First-principles data

## CaAg2PdF6 in C2/m
r2SCAN+SOC results
remark: The undoped crystal's own electrons and holes change the coefficient by 10 μV/K or more up to 10¹⁸ per cm³ at 900 K, and the second set's often at heavier doping and lower temperature too. Those values hang on the gap, and on giving electrons and holes the same relaxation time. r2SCAN usually makes a gap too narrow. HSE06 gives these bands a gap of 3.35 eV; The holes are so heavy that they may hop rather than move in bands, which the calculation assumes
thermopower S (undoped, T = 900 K): 441 uV/K

## tetragonal AgAl3As2Se2 in P-4m2
r2SCAN+SOC results
intrinsic a-axis thermopower at 900 K: -606 uV/K
Sc (undoped, 900 K): -793 uV/K

## monoclinic Mg2Pt3O8 in C2/m
HSE results
electronic dielectric constant: 4.97
refractive index n: 2.23
Δn: 0.535
sub-bandgap reflectance: 0.145
high-frequency polarizability α∞: 20.5 Å³ per formula unit

## BeZnSi2P4 in I-4
r²SCAN results
Be RMS displacement per axis at 298 K: 0.089 Å
Zn RMS displacement per axis at 298 K: 0.086 Å
Si RMS displacement per axis at 298 K: 0.073 Å
P RMS displacement per axis at 298 K: 0.073 Å

## tetragonal Y2TiMoO8 in I-4
r²SCAN results
remark: signs depend on the cell's orientation
r41 (ionic): -2.75 pm/V
r63 (ionic): -1.59 pm/V
r13 (ionic): -1.20 pm/V
r51 (ionic): -0.61 pm/V

## tetragonal BaAg2GeS4 in I-42m, electron transport
r2SCAN+SOC results
maximum power factor divided by relaxation time at 600 K with a Seebeck coefficient magnitude of at least 100 μV/K: 5.6 ×10¹⁰ W/(m K² s)
maximum power factor divided by relaxation time at 900 K with a Seebeck coefficient magnitude of at least 100 μV/K: 11 ×10¹⁰ W/(m K² s)

## orthorhombic La2Bi2Ti3O12 in Fmm2
r²SCAN results
static dielectric constant κ: 112
observed: La2Bi2Ti3O12 (I4/mmm): static permittivity = 101 (ceramic, at 100 kHz)

## monoclinic Ba2LaSbO6 in C2/m, positive charge carriers (holes)
HSE06+SOC results
remark: The holes are so heavy that they may hop rather than move in bands, which the calculation assumes
Seebeck coefficient (1e+18 cm⁻³ doping, 900 K): 886 uV/K
Seebeck coefficient (1e+19 cm⁻³ doping, 900 K): 688 uV/K
Seebeck coefficient (1e+20 cm⁻³ doping, 900 K): 490 uV/K
Seebeck coefficient (1e+21 cm⁻³ doping, 900 K): 292 uV/K